Computed values

When ReGa3 (P42/mnm) is calculated with PBEsol, the lattice constant a is 6.467 Å, the lattice constant c is 7.006 Å, the density is 8.964 g/cm³, the mean distance to the nearest neighbour is 2.495 Å and the shortest distance between two atoms is 2.491 Å.
When FeNi2B2 (C2/m) is calculated with RPA@PBEsol (remark: doubtful: it includes the strain energy of another functional's geometry), the energy of mixing from Fe3B2 and Ni3B2 in the Immm structure is 91.53 meV/atom.
When BaPdGe2 (R-3m) is calculated with r2SCAN, the lattice constant a is 4.308 Å, the lattice constant c is 17.85 Å, the density is 6.757 g/cm³, the mean distance to the nearest neighbour is 2.782 Å and the shortest distance between two atoms is 2.594 Å.
When an O-on-F substitution (OF) (site 3 of 3) in Mg2AgF5 (Cmcm) (1/30 substitution) is calculated with r2SCAN, the substitution energy is 3.13 eV.